Boron at the magnesium position (BMg) in magnesium oxide (charge 0, C3v symmetry, atom: the defect's B, with 3 O and 3 Mg as neighbours) was studied in r2SCAN meta-GGA, where its on-site force constant along the stiffest axis (all other atoms fixed) equals 18.8 eV/Å², its middle eigenvalue of the on-site force-constant matrix with all other atoms held fixed equals 16.7 eV/Å² and its on-site force constant along the softest direction (all other atoms fixed) equals 16.6 eV/Å². Within ωB97M-V//r²SCAN+rVV10, the reaction Si* + F* + HBr(g) → SiBr* + HF(g) at a top Si atom (originally bonded to 3 N and 1 F) on (0001) surface of β-Si₃N₄ covered with 6.0 F/nm² and 6.0 NH/nm² (1.50 nm² supercell) (remark: not checked against measurements) is found to have a reaction energy ΔE for taking up the ligand of 0.68 eV. An O atom (bonded to 4 Zn; 3.24 Å from the defect) at an O vacancy holding one H (charge +1; as H on metal; the missing O was bonded to 1 In and 3 Zn; nearest metals In at 1.8 Å, Zn at 2.1 Å, Zn at 2.3 Å, Zn at 3.1 Å and Zn at 3.3 Å) in amorphous In-Zn oxide (In:Zn = 1:1) was studied in r2SCAN meta-GGA (remark: such values missed their lab check; a learned potential made the glass; includes a lasting rearrangement of the glass), where its C_Q(¹⁷O) equals 2.15 MHz and its η (EFG) equals 0.59. Within DD-PBE0 on HSE06 geometries, bismuth at the hafnium position (BiHf) in monoclinic hafnium oxide in P2₁/c (charge 0, spin 1/2, about C1 symmetry, nucleus: O with 2 Hf at 2.02 to 2.12 Å and 1 Bi at 2.12 Å, 2.12 Å from the atom with the most spin) (remark: this charge is never the stable one) is found to have a ¹⁷O isotropic hyperfine coupling constant of -41.4 MHz, an electron–nuclear dipolar coupling constant T for ¹⁷O (A∥ = A_iso + 2T) of -19.2 MHz, an e²qQ/h for ¹⁷O of -3.41 MHz and an integrated spin magnetization in the atom's Voronoi volume of 0.110 electrons. Within r2SCAN meta-GGA, an O vacancy holding one H in amorphous In-Si-Zn oxide (In:Si:Zn = 3:1:2) (charge -1, with H bonded to In at 1.78 Å, In at 2.36 Å, and 2.52 Å from the nearest O) (remark: a learned potential made the glass; this method's wavenumbers just missed their lab check) is found to have a highest H vibrational frequency in the harmonic approximation of 1556 cm-1 and a Bader charge of H of -0.44 e. Within r²SCAN on r²SCAN+rVV10 geometries, a C atom (in C11H10Co2O5; bonded to 2 C and 2 Co) of the adsorbed product of the step CCTBA → CO* + C11H10Co2O5* (CCTBA dissociates at its Co-C bond) on Ir(111) (clean surface) (areal coverage of 0.98 per square nanometer) (remark: the product may have lower forms) is found to have a net Bader charge of the carbon atom in the ground state of -0.30 e, a Bader atomic charge q(C) in the core-hole final state, hole charge counted of -1.19 e and a number of electrons gained by the adsorbate on core-hole formation from Bader analysis, which overestimates the charge transfer of 0.91. Within RPBE on r²SCAN geometries, Au migration by the vacancy mechanism in Ni2Al3 in P-3m1 (on Al's site, paired with a vacancy of Al, rich limits set by the pure elements or spontaneous vacancies, ignoring other compounds) (remark: the same calculation in r2SCAN missed its lab check; diffusion in real samples may be far faster) is found to have an activation energy for diffusion including vacancy formation in the nickel-rich limit of 2.49 eV and an activation energy for diffusion including vacancy formation in the aluminum-rich limit of 3.49 eV. the gas-phase dissociation P(NEt2)2(OH) → P(NEt2)(OH) + NEt2 was studied in r²SCAN-D4//ωB97X-D3(BJ) (remark: not checked against measurements), where its bond dissociation energy at 0 K equals 2.69 eV. The reaction Al* + 3 F* + CH3CN(g) → Al vacancy + AlF3(CH3CN)(g) at a top Al atom (originally bonded to 3 F and 3 O) on fluorinated α-Al₂O₃ (0001) surface with an F coverage of 10.2 nm⁻² (after surface restructuring, in a cell of 1.37 nm²) was studied in rev-vdW-DF2//r²SCAN+rVV10 (remark: not checked against measurements; the surface has many rebuilt forms, and lower ones may exist), where its net reaction energy per atom removed equals 2.73 eV. Within HISS, a calcium–phosphorus defect pair (CaGa–PN) in gallium nitride (net magnetization 1 μB (q = +2), 0 μB (q = +1), metastable geometry for q = +1) (remark: it has rearranged away from the named sites; one charge is never the lowest (negative U)) is found to have a configuration coordinate displacement ΔQ for the +2/+1 transition of 2.93 amu^½ Å and a peak atomic displacement for the +2/+1 charge-state pair of 0.23 Å. Within r²SCAN+rVV10, layered hexagonal GaN alloyed with In (16.7% of the cation sublattice), flat layers imposed (εxx = εyy = +2% referred to the wurtzite phase's (0001) plane, one SQS realization, Ga₄₀In₈N₄₈) is found to have a V per cation of 23.36 Å3, a lattice constant ratio (c/a) of 1.500 and a (σxx + σyy)/2 with z along the plane normal, tensile positive of -8.0 GPa. The band of the symmetric Rh-C stretch of C bonded to O and three Rh (mixed with the skeletal bend at Rh bonded to C and 9 Rh; motion of the slab's own bonds; one mode per cell) at the reacting site after the step CoCp(CO)2 → Co(C5H5)(CO)* + CO* on Rh(111) (clean) (1.0 nm² surface cell) was studied in DFT (PBEsol) (remark: not checked against measurements; the product may have lower forms), where its IR intensity per cell with the field normal to the surface equals 0.0 km/mol.